- (100)-oriented Ge4S3Se5 surface (space group C2, No. 5), t_film = 15.3 Å: GGA-PBEsol (remark: doubtful: it includes the strain energy of another functional's geometry) surface energy σ 0.33 J/m²